## amorphous ternary oxide containing indium and zinc in a mole ratio of 2 to 1, In atom (bonded to 6 O; 3.25 Å from the defect) at an O vacancy (charge +2; the missing O was bonded to 3 In; nearest metals In at 2.2 Å, In at 2.2 Å, In at 2.8 Å, In at 3.3 Å and In at 3.6 Å)
LAK on r2SCAN geometries results
remark: such values missed their lab check, which had only other elements; a learned potential made the glass; includes a lasting rearrangement of the glass
C_Q (e²qQ/h) of ¹¹⁵In: -227 MHz

## the aqueous cleavage of the Si-O bond of SiF3-OSO2OH (a cluster model of SiO2 in sulfuric acid) by water (helped by H3PO4), 3 further explicit waters, etchant at 1 mol/L, associative path
LC-ωPBE-D3(BJ)/SMD//B3LYP-D4 results
remark: this method missed its lab check; a lower path may exist
Gibbs energy of activation at 25 °C taken as the largest increase from the reactants or any preceding minimum on or off the reaction path: 36.1 kJ mol⁻¹
log10 of the per-bond transition state theory rate in s⁻¹ at 25 °C in 1 M etchant: 6.5

## the gas-phase dissociation SiMe3Br → SiMe2Br + CH3
ωB97M-V//ωB97X-D3(BJ) results
remark: not checked against measurements
bond dissociation energy (BDE) at 0 K: 4.00 eV

## reaction Al(C2H5)(Cp)* → Al(Cp)* + C2H5* on Al-terminated θ-CuAl2(001)
harmonic transition-state theory on RPBE//rev-vdW-DF2 results
remark: the path may not begin at the reactant's pose
log10 k_b (s⁻¹ per site, unit coverages) at 300 °C: 1.7

## monoclinic InGaZnO₄ (space group P2/m, no. 10), complex formed by a fluorine interstitial defect and aluminum incorporated on the gallium sublattice, Ga and Zn ordered in rows, charge +2, spin 3/2, about C1 symmetry, nucleus: Ga with 5 O at 1.89 to 2.10 Å, 4.38 Å from the atom with the most spin
PBEsol on HSE06 geometries results
remark: the isotropic part lacks core polarization
⁶⁹Ga isotropic hyperfine coupling: -23.2 MHz
anisotropic part (A∥ − a_iso)/2 of the ⁶⁹Ga hyperfine interaction: -0.32 MHz

## polar o-phase of Hf₀.₅Zr₀.₅O₂ (Pca2_1) with Ge substituting 6.25% of the cations and 3.12% of the O sites left vacant without charge compensation, at zero stress, single quasirandom Hf₁₅Zr₁₅Ge₂O₆₂ supercell without domain walls, tensor axes: 1 long axis, 3 along P (P = 0 in fluorite)
DFT (PBEsol) results
remark: not checked against measurements; functionals disagree widely
e33: -1.61 C/m2

## diamond cubic Si (space group Fd-3m, no. 227), complex formed by an iron interstitial defect and substitutional gallium, charge +1, spin 2, about Cs symmetry, nucleus: Si with 4 Si at 2.35 to 2.36 Å, 4.8 Å from the atom with the most spin, mean of 2 alike
hybrid DFT (HSE06) results
remark: the isotropic part lacks core polarization
weakest principal silicon-29 hyperfine coupling: -2.27 MHz
²⁹Si hyperfine parameter A_2 (principal values ordered by magnitude): -2.31 MHz
silicon-29 hyperfine interaction along the principal axis of strongest coupling: -6.23 MHz

## beta-Ga2O3 (space group C2/m), Fe on Ga's site, octahedral Ga site, charge +2, 3 unpaired electrons, no free-carrier scattering, 1e20 defects/cm³, averaged over directions
r2SCAN + T-matrix and Boltzmann transport results
remark: this method missed its lab check on dopants that give free carriers; the defect's scattering is probably a little low; leaves out scattering by the defect's spin or reorientation; the change in the bonds probably reaches beyond the atoms calculated
lattice thermal conductivity κ_L at 300 K for a boundary mean free path of 20 nm: 5.50 W m-1 K-1
lattice thermal conductivity κ_L at 300 K for a boundary mean free path of 100 nm: 8.82 W m-1 K-1
lattice thermal conductivity κ_L at 300 K for a boundary mean free path of 1000 nm: 13.4 W m-1 K-1

## single gas-phase pair of neutral Ge and Zr atoms, pair energy minus the sum of the isolated-atom energies, lowest state found
scalar-relativistic ωB97M-V results
remark: not checked against measurements
V(r = 0.7 Å): 610.7 eV
V(r = 0.8 Å): 365.8 eV
V(r = 0.9 Å): 230.9 eV
V(r = 1 Å): 149.7 eV
V(r = 1.1 Å): 97.91 eV
V(r = 1.2 Å): 64.12 eV

## *SiCl₂N(C(CH₃)(NCH₃))(CH₃) dissociation to *Me-amd + *SiCl₂ on the Ni termination of δ-Ni₂Si(100) (unit cell with b < a < c), Me-amd: N,N'-dimethylacetamidinate
rev-vdW-DF2 results
remark: this method missed its lab check
transition-state energy relative to the adsorbed reactant: 0.33 eV

## wurtzite AlN with Mg on 25% of the cation sites and Ta on 12.5% of the cation sites, (0001) film at -1% biaxial strain, one quasi-random Al30Mg12Ta6N48 cell
DFT-LDA results
remark: the same calculation in r2SCAN+rVV10 missed its lab check
high-frequency relative permittivity ε_∞ perpendicular to c: 5.12
high-frequency dielectric constant parallel to the c axis: 5.55

## the aqueous equilibrium [Ni(H2O)6]²⁺ + CH3O3S⁻ ⇌ [Ni(CH3O3S)(H2O)5]⁺ + H2O, ligand, in any protonation state: methanesulfonate
PBE0-D3(BJ)/SMD//B3LYP-D4 with 12 explicit outer waters results
remark: the same calculation in ωB97M-V/SMD missed its lab check; the method's mean absolute error on like measurements is 2.2 log units
log10 of the stability constant at 25 °C: 3.7

## nickel (111) surface, bare before adsorption, with 4.8 × 10¹⁴ Cl atoms/cm² adsorbed, reaction 1/2 Cl2(g) → Cl(surface), 0.62 nm² surface cell
rev-vdW-DF2//r2SCAN+rVV10 results
remark: r2SCAN+rVV10 missed its lab check; its electronic state is in doubt
integral reaction energy at this coverage, averaged from zero coverage: -2.19 eV
mean reaction energy between 1.6 nm⁻² and this coverage: -2.19 eV

## ZnO, layered hexagonal structure, planar layers (constrained), ε_xx = ε_yy = +1% referred to the wurtzite phase's (0001) plane
r2SCAN+rVV10 results
volume/cation: 21.83 Å3
c/a ratio: 1.458
half the trace of the in-plane stress tensor (tensile positive): -16.3 GPa

## C solute at the Σ19(116)[1-10] symmetric tilt GB in bcc Mo, interstitial solute, areal density 3.27 nm⁻²
LAK + Landauer transport results
remark: the same calculation in r2SCAN missed its lab check on pure metals' clean boundaries; may not be converged
change in specific resistance relative to the clean grain boundary: 0.056 fΩ m²
RA: 0.952 fΩ m²
mean electron reflection probability: 53.2 %
Landauer conductance divided by cross-sectional area: 0.5590 ×10¹⁵ S/m²

## the gas-phase dissociation Hf(NHMe)(OMe)3 → Hf(NHMe)(OMe)2 + OCH3
B2GP-PLYP-D3(BJ)//ωB97X-D3(BJ) results
remark: not checked against measurements
bond dissociation energy (BDE) at 0 K: 5.18 eV